* monoclinic NaTaOCl₄ in C2, #5: MACE-MPA-0+D3(BJ) (machine-learned potential) formation energy per atom -1.96 eV atom⁻¹
* orthorhombic Sn₂Pb₃Si₃ in Cmm2, #35, +1% (001) biaxial strain: TM DOS within ~0.2 eV of E_F 0.162 states/eV per atom
* orthorhombic Mo₂TaNbC₄ in Pmm2, #25: HSE formation energy per atom -0.26 eV atom⁻¹
* Ba2AlAu in P3m1: r²SCAN product of resistivity and electron mean free path in the ab plane 23.68 10⁻¹⁶ Ω m², ρ × λ parallel to the c axis 27.29 10⁻¹⁶ Ω m²
* monoclinic Cs₃KAuI₂Cl in Pm, #6, same cell size and shape as Cs₃RbAuI₂Cl: GGA-PBEsol frequency of the lowest Γ-point optical mode (negative values denote imaginary frequencies) 22.80 1/cm, mean clamped-ion dielectric constant 3.013, directionally averaged long-wavelength refractive index 1.736
* cubic ScIrNiIn in F-43m, #216: TPSS formation energy per atom -0.53 eV atom⁻¹
* tetragonal AgIn₂PSe₂ in I-4m2, #119, +1% (001) biaxial strain: optPBE-vdW volume 28.7 A^3/atom
* cubic Ca₂NF in Fd-3m, #227: GGA-PBEsol calculated band-gap energy 1.94 eV
* tetragonal Y₂O₂Te in I4/mmm, #139: GGA-PBEsol (remark: without LO-TO splitting) highest phonon wavenumber at q = 0 (without LO–TO splitting) 518 1/cm
* Ti2TaGe3 in P2/m: GGA-PBEsol crystallographic density D_x 8.751 g cm⁻³, average nearest-neighbor distance 2.739 Å, lattice parameter along the a axis 4.751 Å, cell length b 2.890 Å, cell parameter along the c axis 6.864 Å, β (conventional cell) 95.27 degrees
* rhombohedral Mg₂SSe in R-3m, #166, +1% (0001) biaxial strain: RS-DDH calculated band-gap energy 3.13 eV
* orthorhombic ZnGeN₂ in Pna2₁, #33, +2% uniaxial strain parallel to [100]: r²SCAN static k value 10.2